First-principles data

Within r2SCAN meta-GGA, Rh3Ca2As in R-3m is found to have an Im ε_inter at ħω = 0.5 eV of 77, an Im ε_inter at ħω = 0.75 eV of 42, an Im ε_inter at ħω = 1 eV of 28, an Im ε_inter at ħω = 1.25 eV of 32, an Im ε_inter at ħω = 1.5 eV of 27 and an Im ε_inter at ħω = 2 eV of 19.
Tutton salt K2Ni(SO4)2·6H2O was studied in HSE06 hybrid DFT, where its calculated electronic band gap equals 6.3 eV.